| Compound | System | Theory | Total IAO charge on the outer water molecules [e] |
|---|---|---|---|
| aqueous [Fe(C2H4NO2)2(H2O)2]⁺ | octahedral, sextet, ligand bound by 2 amine N and 2 carboxyl O; ligand, in any protonation state: glycinate | ωB97M-V/SMD//B3LYP-D4 with 12 explicit outer waters | 0.29 |
| aqueous [MoO2(H3SiO4)(OH)(H2O)2] | octahedral, singlet, ligand bound by 1 O, protonated at O ×3; ligand, in any protonation state: silicate | ωB97M-V/SMD//B3LYP-D4 with 12 explicit outer waters | 0.23 |